Formula, Symmetry, System, Functional, Remark, Result
Ti3NbCN2, Imm2, -, r²SCAN, -, formation energy per atom -1.3 eV/atom
Ti4Co3IrSb4, P-43m, -, evGW0@r2SCAN, -, calculated energy band gap 1.3 eV
Ag3SO3F3, R3, -, SevenNet-0 (machine-learned potential), without LO-TO splitting, highest-frequency Γ mode without LO–TO splitting 1246 cm⁻¹
LiGeBiTe3, P3m1, -, GAM, -, volume 34 Å³/atom
cubic monocalcium silicate perovskite, Pm-3m, -, GLLB-SC, doubtful, hole effective mass (harmonic mean over directions) 1.883 mₑ
RbKBrI, P4/mmm, -1.6% biaxial strain in the (110) plane, PBEsol, -, strain energy 2.544 meV/atom; mean in-plane stress (negative in compression) -0.606 GPa
Ca2Pt2GaSn3, Cm, -, PET-OMAD-S (machine-learned potential), -, softest optical mode frequency at q = 0 (negative if unstable) 60.91 cm⁻¹
V2TaGe6, C222, -, r²SCAN, -, volume 15 Å³/atom
Hf2TiSiO8, P2/m, -, MS1, doubtful, electron band mass 1.27 mₑ
Tl2NbO3F, I4mm, -, r²SCAN, -, formation energy per atom -2.2 eV/atom
Pb4CdS4Te, I4/m, +1% uniaxial strain along [100], r²SCAN, doubtful, hole effective mass (harmonic mean over directions) 0.390 mₑ
Al4B3As7, Imm2, -, r²SCAN, -, bulk modulus K 94 GPa
Cr4MgGa, P4/nmm, on the lattice of Cr4AlGa, PET-OMat-S (machine-learned potential), -, C44 61.05 GPa; Hill-averaged Poisson ratio 0.311; polycrystalline longitudinal elastic wave velocity vl 6.435 km s⁻¹; vt (polycrystal) 3.370 km s⁻¹; elastic Debye temperature θD 481.5 K
sodium titanium disulfide, P-3m1, -, r²SCAN, -, elastic Debye temperature θD 470.2 K
Zr2PtIr3Si4, P-4m2, -, PET-OMat-S (machine-learned potential), -, C44 59.55 GPa; Hill-averaged Poisson ratio 0.365; polycrystalline longitudinal elastic wave velocity vl 5.028 km s⁻¹; vt (polycrystal) 2.318 km s⁻¹; elastic Debye temperature θD 308.2 K
Pb3AsClBr2, P4/mmm, -, r²SCAN, -, ρ 6.464 g/cc; average distance from each atom to its closest neighbor 3.046 Å; unit cell dimension a 6.093 Å; c-axis lattice parameter 6.172 Å; average Pb-site bond length (6 nearest neighbors) 3.059 Å
Ta3Ni2, I4/mmm, -, MACE-MPA-0 (machine-learned potential), -, Voigt–Reuss–Hill shear modulus 76.12 GPa; VRH-averaged elastic modulus E 200.6 GPa; C11 256.6 GPa; C12 165.3 GPa; C13 134.6 GPa; C33 267.5 GPa
CaMgPH, R-3m, -, TPSS, -, electron band mass 0.51 mₑ
Cs2SnClBr5, I4mm, -, PET-OMat-S (machine-learned potential), -, volume 39 Å³/atom
CsUCuSe3, Cmcm, -, r²SCAN, -, magnetic moment per atom 0.3 μB per atom
KNdO2, R-3m, "+1.5% biaxial strain in the (10-10) plane, other dimensions held", PBEsol, -, density of states N(E) averaged over approximately EF ± 0.2 eV 1.142 states/eV per atom; Fermi-surface average of vF 0.842 10⁵ m/s; degree of spin polarisation around EF 100 %; largest atomic spin magnetic moment 2.844 Bohr magnetons; strain energy 3.628 meV/atom; mean in-plane stress (negative in compression) 2.468 GPa
Ga6IrTeSe, P-6, -, r²SCAN, -, volume 20 Å³/atom
Cs2LiBiCl6, Fm-3m, -, MS1, -, volume 31 Å³/atom
ZrTeS4, P2/m, -, MS0, -, hole effective mass (harmonic mean over directions) 0.222 mₑ
Pb2SnSiSb4, I-4, -, PET-MAD-S 1.6 (machine-learned potential), -, volume 28 Å³/atom
C10H7Sb3, P-1, at 1.5 GPa, r2SCAN+D3(BJ), -, volume 13 Å³/atom
ScNi2, Fd-3m, +1% uniaxial strain along [001], r²SCAN, -, ρ 6.695 g/cc; average distance from each atom to its closest neighbor 2.553 Å; shortest Sc nearest-neighbour distance 2.833 Å; largest Sc–ligand distance in the first coordination shell 2.968 Å; mean ε_trans -0.347 %
Ti6Ga2C, Fm-3m, -, PET-OMat-S (machine-learned potential), -, Voigt–Reuss–Hill shear modulus 39.14 GPa; VRH-averaged elastic modulus E 106.5 GPa; C11 204.9 GPa; C12 61.02 GPa; C13 114.9 GPa; C33 155.1 GPa
Ta4VPd, Amm2, -, r²SCAN, -, largest Ta–ligand distance in the first coordination shell 3.356 Å
CaCo2AsP, I4mm, -, LDA+SOC, -, magnetic moment per atom 0.2 μB per atom
La3Sc3P2As3Sb, Cm, -, HSE12s, -, volume 25 Å³/atom
KAuCl4, P21/c, +2.4% uniaxial strain along [010], r²SCAN, -, largest K–ligand distance in the first coordination shell 3.552 Å